Simulation summary

DFT-PBE predicts that ordered CdS₀.₅Se₀.₅ (P3m1, no. 156) has a lowest optical phonon frequency at Γ (imaginary shown as negative) of 26.78 cm-1.